Calculated properties

Formula & System & Functional & Remark & Result \\
\hline
antipolar orthorhombic (Pbca) ZrO2 with Y on 12.5% of the cation sites, Ge on 6.25% of the cation sites and compensating vacancies on 3.12% of the O sites & stress-free, one quasi-random Zr26Y4Ge2O62 cell & r2SCAN+rVV10 & - & effective coordination number of O 3.2; mean bond length of O 2.118 Å \\
t-Hf0.25Zr0.75O2:Ga (P42/nmc) with 12.5% Ga on the cation sublattice and 3.12% charge-compensating V_O on the O sublattice & cell and ions relaxed to zero stress, single Zr21Hf7Ga4O62 SQS cell & r2SCAN+rVV10 & the tetragonal cell is distorted, and is tetragonal only on average & effective coordination number of O 3.2; mean bond length of O 2.107 Å \\
non-polar orthorhombic (Pbcn) HfO2 with Ba on 3.12% of the cation sites and Ta on 6.25% of the cation sites & stress-free, one quasi-random Hf29Ta2BaO64 cell & r2SCAN+rVV10 & - & effective coordination number of O 2.8; mean bond length of O 2.077 Å \\
Eu-substituted Pbca Hf0.5Zr0.5O2 (antipolar orthorhombic), Eu/(all cations) = 6.25%, compensating O vacancy site fraction = 1.56% & cell and ions relaxed to zero stress, single Hf15Zr15Eu2O63 SQS cell & r2SCAN+rVV10 & - & effective coordination number of O 3.4; mean bond length of O 2.143 Å \\
tetragonal (P42/nmc) Hf0.5Zr0.5O2:Al,Cl with Al at a cation-site fraction of 6.25% and Cl at an anion-site fraction of 3.12% & cell and ions relaxed to zero stress, single Hf15Zr15Al2O62Cl2 SQS cell & r2SCAN+rVV10 & - & effective coordination number of O 3.0; mean bond length of O 2.102 Å; effective coordination number of Cl 3.4; mean bond length of Cl 2.522 Å \\
Sr,Nb-codoped polar orthorhombic ZrO2 (Pca2₁) with 6.25% Sr and 12.5% Nb on the cation sites & cell and ions relaxed to zero stress, single Zr26Nb4Sr2O64 SQS cell & r2SCAN+rVV10 & - & effective coordination number of O 3.2; mean bond length of O 2.129 Å \\
titanium-doped o-Hf0.5Zr0.5O2 (Pbcn), dopant content 12.5% of cation sites & coherent with the (001) plane of the polar phase at 0% biaxial strain, in its own most stable orientation, one SQS supercell (Hf14Zr14Ti4O64) & r2SCAN+rVV10 & - & effective coordination number of O 2.9; mean bond length of O 2.079 Å \\
non-polar orthorhombic (Pbcn) HfO2 with Sc on 6.25% of the cation sites and P on 6.25% of the cation sites & stress-free, one quasi-random Hf28Sc2P2O64 cell & r2SCAN+rVV10 & - & effective coordination number of O 2.7; mean bond length of O 2.024 Å \\